r2SCAN+rVV10 gives tetrakis(dimethylamido)hafnium adsorbed on a full inhibitor layer of chlorotrimethylsilane (bound by SiMe3Cl → SiC3H8Cl* + ½ H2; 2.5 per nm²), less one molecule per cell, on bare Ru(0001) surface (1.57 nm² supercell) (remark: the inhibitors move aside, over an unknown barrier) a shortest distance from the molecule's N to the surface's Ru of 2.15 Å, a shortest distance from the molecule's Hf to the surface's Ru of 2.87 Å, a height of the precursor's Hf above the undisturbed layer's top heavy atom of -2.0 Å and a net Bader charge of the adsorbed molecule of 0.14 e.
r2SCAN+rVV10 gives the reaction [C2H3O2]* + Mo(CO)6 → [C2H3O2]Mo(CO)5* + CO at a full inhibitor layer of acetic acid (bound by AcOH → C2H3O2* + ½ H2; 5.6 per nm²), less one molecule per cell, on clean TiN(100) (1.78 nm² supercell) (remark: not checked against measurements) a transition-state energy (relative to the separated reactants) of 0.46 eV and an activation barrier (from the adsorbed state) of 1.48 eV.
transition-state theory on optB88-vdW//r2SCAN+rVV10 gives the reaction MoCl5 → MoCl4* + Cl* at a full inhibitor layer of acetone (bound by acetone → C3H5O* + ½ H2; 4.7 per nm²), less one molecule per cell, on bare W(110) (1.48 nm² cell, gas at 10 Pa) (remark: not checked against measurements; the inhibitors move aside, over an unknown barrier; with estimated vibrations) a Arrhenius activation energy of the reaction from the adsorbed state (400 °C) of 0.53 eV, a log10 of the rate constant of the reaction from the adsorbed state in s⁻¹ (400 °C) of 9.3, a log10 of the reverse rate constant in s⁻¹ (400 °C) of 11.8 and a log10 of the forward rate per site in s⁻¹, ignoring the reverse reaction (400 °C) of 4.1.
r2SCAN+rVV10 predicts that the reaction O-H* + ZnEt2 → O-ZnEt* + C2H6 (ZnEt2 = diethylzinc) at a full inhibitor layer of (dimethylamino)trimethylsilane (bound by SiMe3(NMe2) + H* → SiC3H9* + C2H7N; 2.5 per nm²) on a-HfO2 slab with 6.7 surface OH per nm² (1.19 nm² supercell) (remark: one patch of a glass that a learned potential made) has a Bader charge of the reacting O atom at the transition state of -1.31 e, a Bader charge of the reacting H atom at the transition state of 0.51 e, a Bader charge of the reacting Zn atom at the transition state of 0.95 e and a Bader charge of the reacting C atom at the transition state of -0.38 e.
transition-state theory on r2SCAN+rVV10 predicts that the reaction N-H* + MoOCl4 → N-MoCl4(OH)* on low-cristobalite SiO2(101) carrying 4.9 surface-bound NH2 species per nm² (1.63 nm² supercell, gas pressure 10 Pa) (remark: this method missed its lab check on sticking probabilities; includes a surface proton's move; other bonds change too; the product can fall back, so it assumes a further step that takes 1 s; the saddle may be that of another motion; the slab has a lower form; the surface is metastable, as it has a lower form; with estimated vibrations) has a log10 of the net rate per site in s⁻¹, ignoring competing reactions (150 °C) of -16.9, a log10 of the net rate per site in s⁻¹, ignoring competing reactions (250 °C) of -16.0, a log10 of the net rate per site in s⁻¹, ignoring competing reactions (350 °C) of -15.8 and a log10 of the net rate per site in s⁻¹, ignoring competing reactions (450 °C) of -15.6.